formula; space group; case; functional; WF [eV]
HfWRe(011) surface; Imma; -; DFT (r2SCAN); 3.1
Ta2Te; P-3m1; (0001) surface; r2SCAN+rVV10; 4.5
Fe5Ga2Si; I4/mmm; (101) surface; DFT (r2SCAN); 4.4
HfNiGe(210) surface; Pnma; no spin; DFT (r2SCAN); 4.4